Calculated properties

Na4HgP2 (R-3m); r2SCAN+rVV10; cV(298 K) 0.464 kJ/(kg K)